Calculated properties

Crystal	Symmetry	Method	Small-sphere absorption in water over the 400–700 nm range [μm²/μm³]	Small-sphere absorption in water over the 700–1350 nm range [μm²/μm³]
monoclinic Ti4Nb3Mo4	C2/m	r2SCAN	12	3.8